Computed values

| crystal | method | remark | result |
|---|---|---|---|
| Cr₅B₃(101) (I4/mcm)/CdS(110) (F4̄3m) stack | r2SCAN+rVV10 with HSE06 band edges | this method failed a lab check: a barrier's change between two metals on one substrate | electron barrier 0.04 eV; hole barrier 2.07 eV |
| Be in contact with ZnTe(110) | r2SCAN with HSE06 band edges | this method failed a lab check: a barrier's change between two contacts on one III–V crystal; this method failed a lab check: a barrier's change between two nitrides or other such compounds on Si or Ge | electron barrier 0.74 eV; hole barrier 1.22 eV |
| crystalline TiVN2 on amorphous HfO2 with 4.5 O/nm² between them | DFT (r2SCAN) | a learned potential made the glass | work function of the parted electrode 6.070 eV |
| Pt₃Si(101̄) (C2/m) on Gd₃BiO₃(100) (C2/m) | r2SCAN+rVV10 | this method failed a lab check: work of separation | work of separation 1.92 J/m² |